- CH2C on W(110): RPBE//rev-vdW-DF2 (remark: the same calculation in rev-vdW-DF2 missed its lab check) reaction energy of formation from gaseous CH4 and gaseous H2 1.80 eV
- amorphous InGaZnO_x (In/Ga/Zn molar ratio 2/2/1), O atom (bonded to 3 Ga; 3.24 Å from the defect) at interstitial H (charge -1; as a hydroxyl; nearest metals Zn at 2.4 Å, Ga at 2.5 Å, In at 2.5 Å, In at 3.0 Å and Ga at 3.2 Å): LAK on r2SCAN geometries (remark: such values missed their lab check; a learned potential made the glass; it may ionize in a larger cell; metals trap two of the electrons, and in HSE06 such forms are almost never as stable as charge +1) ¹⁷O quadrupole coupling C_Q (eQV_zz/h) 5.45 MHz
- clean adatom-covered Si(111)-(2×2) surface, reaction SiH3CH3(g) → SiH2CH3* + H* (dissociative adsorption; SiH2CH3 goes to the Si rest atom and H to the Si adatom) at an adatom and the nearest rest atom (bare Si and bare Si), surface supercell of 1.54 nm²: rev-vdW-DF2//r2SCAN+rVV10 (remark: r2SCAN+rVV10 missed its lab check on barriers) Ea from the adsorbed state 0.77 eV, saddle-point energy relative to the separated reactants 0.43 eV, reverse barrier height Eb,rev 2.21 eV, overall energy barrier (largest rise from any state to a later one) 0.77 eV
- Si2H6 adsorbed on amorphous Si3N4 with 4.3 NH2 and 4.3 NH per nm², coverage 0.86 per nm², intact: r2SCAN+rVV10 (remark: one small patch, and a learned potential made the glass; the surface is metastable, as it has a lower form; some Bader basins are ill defined) adsorbate charge state from Bader charge analysis (net charge, electron gain negative) -0.02 e
- AlN(10-10) with 1 ML NH2 atop surface Al and 1 ML H atop surface N (one per site), band of the N-C stretch of CH3 bonded to N (mixed with the C-C stretch of CH3 bonded to C; the 2nd highest in wavenumber of 3 such; one mode per cell) at the reacting site after the step N-H* + Hf(NEtMe)4 → N-Hf(NEtMe)3* + HNEtMe, simulation cell of 0.9 nm²: GGA-PBEsol (remark: the product may have lower forms) harmonic frequency 1051 cm^-1
- second transition state in the aqueous oxidation of the Si-Si bond of Si(SiH3)(CH3)(OH)-SiH3 (a cluster model of silicon with carbon) by H2O2, 3 further explicit waters, etchant at 1 mol/L, multistep oxidation; at this point: Si-O forms, Si-Si breaks, O-O breaks and 2 H transfers: ωB97M-V/SMD//B3LYP-D4 WBI of the Si–Si bond to the leaving group 0.73, intrinsic atomic orbital (IAO) charge on the Si center 1.13 e, partial charge on the leaving silicon from intrinsic atomic orbital analysis 0.29 e
- Al(CH3)2F adsorbed on Mo(111): detailed balance with unit sticking on rev-vdW-DF2 (remark: this method missed its lab check on binding energies) log₁₀ of the desorption rate coefficient in s⁻¹ at 200 °C -13.0, log₁₀ of the desorption rate coefficient in s⁻¹ at 300 °C -7.5, log₁₀ of the desorption rate coefficient in s⁻¹ at 400 °C -3.7
- OH-terminated α-quartz SiO2(0001) with 9.7 geminal OH groups per nm², ordered monolayer of the silanetriol C12H28O3Si (O-H* + R-Si(OH)3 → O-Si(OH)2R* + H2O, R = dodecyl), surface density 3.25 molecules per nm², 2 in each cell: r2SCAN+rVV10 on rev-vdW-DF2 geometries (remark: this kind of calculation missed its lab check; such changes were mostly too negative; the silanes aren't cross-linked) ΔWF upon coating (vacuum-level offset, band bending not included) 0.33 eV